{"formula": "NbGeAs", "sg": "P4/nmm, No. 129", "case": "reaction: uptake_N2", "xc": "the RPA on a reaction (on r2SCAN's orbitals, with some energies from r2SCAN)", "remark": "from its rivals", "−ΔE_RPA for N2 uptake [eV per molecule]": 1.91}
{"formula": "ordered Sc0.8In0.2N", "sg": "I4/m, No. 87", "xc": "r2SCAN", "crystallographic density Dx [g/cm^3]": 5.21, "decomposition energy ΔEd (compound minus competing phases) [meV atom⁻¹]": 59, "cohesive energy per atom [eV atom⁻¹]": 5.95}